Computed values

[GFN1-xTB (tight binding)] ordered Ga1.5Al0.5O3 (space group Cm, no. 8), at 4 GPa: volume per atom = 10.8 Å³/atom
[DFT-PBE] CoAg (space group P-6m2, no. 187), -2% uniaxial strain along [11-20]: volume per atom = 14.5 Å³/atom
[DFT-PBEsol] CuGeSTe (space group R3m, no. 160): calculated energy band gap = 0.00 eV
[DFT (LDA)] 1T-iridium ditelluride: density of states N(E) averaged over approximately EF ± 0.2 eV = 0.577 states/eV per atom, average Fermi velocity = 5.998 10⁵ m/s
[DFT (r2SCAN)] Mg2ZnO3 (space group P-3m1, no. 164), -1.6% uniaxial strain along [0001]: average transverse strain = 0.335 %
[PBE+D3(BJ)] TaPF (space group P3m1, no. 156), +1% uniaxial strain along [1-100]: unit-cell parameter a = 3.260 Å, lattice parameter c = 5.426 Å, crystal density = 7.722 g/cc, mean nearest-neighbour (NN) spacing = 2.328 Å, shortest P–neighbor distance in the first coordination shell = 2.434 Å, first-shell P bond distance (max.) = 2.435 Å
[DFT-PBEsol] Fe6CuSn4 (space group R-3m, no. 166), at 5 GPa: density of states N(E) averaged over approximately EF ± 0.4 eV = 0.658 states/eV per atom, electron spin polarization in an energy window around EF = -29.50 %, maximum spin magnetic moment on a single atom = 2.079 Bohr magnetons
[DFT (LDA)] ScGaAl2N4 (space group Pm), -0.8% biaxial strain in the (001) plane: electron band mass = 0.32 m₀
[DFT (r2SCAN)] LiCrS2 (space group C2/m), -0.5% uniaxial strain along [001]: calculated energy band gap = 1.53 eV
[DFT (r2SCAN)] alpha-WB (space group I41/amd), -3% uniaxial strain along [110] (remark: doubtful: the average over energy may be far from the value at the Fermi level itself, and can even change the other way): density of states N(E) averaged over approximately EF ± 0.2 eV = 0.286 states/eV per atom
[DFT-PBE] ordered In0.5Ga0.5Sb (space group P3m1, no. 156): volume per atom = 33.3 Å³/atom
[DFT-PBE] ordered In0.5Ga0.5Bi (space group P3m1, no. 156): volume per atom = 36.8 Å³/atom